Calculated properties

formula	space group	system	theory	remark	result
orthorhombic Ta₂VRu₅ intermetallic	Pbam	-	hybrid DFT (HSE06)	doubtful: it includes the strain energy of another functional's geometry	ΔEf -0.53 eV/atom
rhombohedral cesium gold fluoride (CsAuF₆)	R3̄	(112̄0) slab, 8.0 Å film	r2SCAN+SOC	-	electron affinity χ 6.18 eV
PbSnO3	C2/c	-	hybrid DFT (HSE06)	-	lattice parameter a 9.941 Å; unit cell dimension b 5.772 Å; lattice constant c 9.979 Å
cubic iridium nickel silicide (IrNiSi)	F4̄3m	-	r2SCAN+rVV10	-	DOS near EF (about ±0.2 eV) 0.389 states/eV per atom; mean Fermi velocity ⟨vF⟩ 7.487 10⁵ m/s
rhombohedral Co₂PtNi₂ intermetallic	R3̄m	(101̄1) slab, 8.9 Å film	r2SCAN+rVV10	-	magnetic moment 1.16 μB/atom
orthorhombic FeRuCo₆Ni₆ intermetallic	Amm2	-	DFT-PBEsol	-	magnetic moment 1.05 μB/atom
hcp Ba	P63/mmc	(10-10) surface, 3.8 Å film	DFT-PBEsol	-	γ_surf 0.42 J m⁻²
monoclinic palladium indium oxide (Pd₂InO₄)	C2/c	indium-site tin, 1 in 4	OFR2	-	DOS near EF (about ±0.4 eV) 0.202 states/eV per atom
Y3IrAg2	P-3m1	(10-10) surface, 17.1 Å film	DFT (r2SCAN)	-	γ_surf 1.15 J m⁻²
hexagonal MnFe intermetallic	P6̄m2	(112̄0) slab, 4.9 Å film	PBEsol+DMFT	-	largest local d moment surviving at long times in the paramagnet 3.101 μB; instantaneous d-shell moment (maximum over sites) 3.389 μB
orthorhombic RbO₄Br	Pnma	(100) slab, 4.7 Å film	MGGAC	-	electron affinity χ 2.67 eV
tetragonal platinum gallium silicide (Pt₄GaSi)	P4/mmm	neutral silicon vacancy, 24-atom cell, from the pure elements	DFT (r2SCAN)	-	ΔEf 3.55 eV
TaNi8	I4/mmm	Co substituting for Ni (next to 11 Ni and 1 Ta), 1 in 24	DFT (r2SCAN)	-	DOS near EF (about ±0.4 eV) 0.893 states/eV per atom; DOS spin polarization near EF -53.53 %; total magnetization of the cell 8.769 μB; largest local spin magnetic moment μ_spin 1.854 μB
tetragonal uranium gold antimonide (UAuSb₂)	P4/nmm	-	DFT-PBEsol	-	DOS near EF (about ±0.4 eV) 1.653 states/eV per atom; largest local spin magnetic moment μ_spin 2.131 μB
tetragonal NbPt₈ intermetallic	I4/mmm	(001) slab, 5.9 Å film	DFT (r2SCAN)	-	work function Φ 5.27 eV
hexagonal CoSr₃C₃P₃	P6₃/m	-	DFT (r2SCAN)	doubtful	reciprocal of the direction-averaged inverse hole effective mass 1.018 m0
Heusler InNi₂Zr	Fm3̄m	-	vdW-DF-cx	-	DOS near EF (about ±0.4 eV) 0.749 states/eV per atom
tetragonal indium aluminum antimonide (In₃Al₂Sb₅)	I4̄m2	(100) slab, 4.5 Å film	r2SCAN+D3(BJ)	-	electron affinity χ 3.69 eV
orthorhombic Ti₆CO₂	Pnnm	-	DFT (r2SCAN)	-	DOS near EF (about ±0.4 eV) 0.680 states/eV per atom
tetragonal strontium calcium telluride (SrCaTe₄)	P4/nbm	neutral calcium vacancy, 24-atom cell, from the pure elements	PET-OMat-S (machine-learned potential)	-	ΔEf 4.08 eV
trigonal rubidium lithium palladium fluoride (RbLiPdF₆)	P312	-	hybrid DFT (HSE06)	-	lattice parameter a 5.277 Å; lattice constant c 6.183 Å; density 3.484 g/cm3; mean NN distance 2.023 Å; shortest interatomic contact 1.904 Å
monoclinic strontium lutetium tungsten oxide (Sr₂LuWO₆)	C2/m	-	DFT-PBEsol	doubtful: the cell isn't fully relaxed	DOS near EF (about ±0.4 eV) 0.351 states/eV per atom
monoclinic In₅NP₂As₂	Cm	neutral indium vacancy (site 3 of 5), 30-atom cell, from the pure elements	DFT (r2SCAN)	-	ΔEf 3.17 eV
hexagonal scandium niobium boride (ScNb₂B₆)	P6/mmm	(101̄0) slab, 13.9 Å film	DFT-PBEsol	-	DOS near EF (about ±0.2 eV) 0.220 states/eV per atom